Computed values

r²SCAN predicts that HfInZnN3 (Cmc21) has an average volume per atom of 13 Å³ per atom. r²SCAN predicts that a (10-10)-oriented AlFe3Nb2 surface (P63/mmc) has a γ_surf of 2.6 J m⁻². Experimentally, Ge (Fd-3m) has a cohesive energy of 3.9 eV per atom (approximate value). Experimentally, Ge (fcc, Fd-3m) has a density of 5.32 g/cm³ (293 K). r²SCAN predicts that 2H-Ge has a density ρ of 5.28 g/cm3 and a cohesive energy per atom of 3.86 eV per atom. HSE gives Sb2B3N3Te2Br2 (P321) a calculated band gap Eg of 1.1 eV. r2SCAN+rVV10 predicts that ZrY2N2S2 (P2/m) has a formation energy from the elements of -2.2 eV per atom. r2SCAN+rVV10 predicts that Cu4Y3ErGe4 (P3m1) has an average volume per atom of 19 Å³ per atom. r²SCAN predicts that a (10-14)-oriented Ir3B surface (R-3c) has a workfunction of 5.3 eV. derived from diffusion Monte Carlo on cohesion (with LDA's fixed nodes) and from the RPA on formation and cohesion (on r2SCAN's orbitals) gives SiAs4Te7 (P-3m1) a RPA underestimation of the cohesive energy of 0.19 eV per atom. r²SCAN predicts that IrSr3O5 (C2/c) has a density ρ of 6.70 g/cm3, an energy above the convex hull of competing phases of 30 meV atom⁻¹ and a cohesive energy per atom of 5.32 eV per atom. GGA-PBEsol gives MgNi2Al (Fm-3m) a modulus of elasticity in shear of 56.6 GPa and an elastic modulus of 149 GPa. r²SCAN gives Pt2CoMo (C2/m) a formation energy from the elements of -0.3 eV per atom. r²SCAN predicts that ReGa2FePr2Sr2O12 (C2/c) (remark: 4f moments left out) has a magnetic moment of 0.0 μB/atom. r²SCAN predicts that CoMnGe4 (I4/m) has a modulus of elasticity in shear of 60 GPa and an elastic modulus of 150 GPa. r²SCAN predicts that GaAlO3 (R3c) has a clamped-ion permittivity ε∞ computed with the r2SCAN functional of 3.52. When Fe0.5Ni0.5 (alloy, Fm-3m) is measured, the saturation moment per atom is 1.56 μB (single crystal, 300 K, disordered, volume magnetization). GGA-PBEsol predicts that NiFe (Fd-3m) has a magnetic moment of 1.6 μB/atom. r2SCAN+rVV10 gives ScAg2Cl7 (P-1) a formation energy from the elements of -1.3 eV per atom.